HfO2 (Pca21), N on O's site next to a vacancy of O, charge 0, spin 1/2, on the O site with 3 Hf at a mean 2.10 Å and the O site with 4 Hf at a mean 2.18 Å, about C1 symmetry, nucleus: Hf with 6 O at 2.06 to 2.26 Å and 1 N at 2.14 Å, 6.39 Å from the atom with the most spin by HSE06 (remark: hardly checked against measurements for such a metal; the electron may be partly the host's own; the orbital term is left out, and may be large; the isotropic part lacks core polarization) → isotropic hyperfine coupling constant of ¹⁷⁷Hf 26.4 MHz, ¹⁷⁷Hf anisotropic hyperfine parameter b (A∥ = a + 2b) 0.87 MHz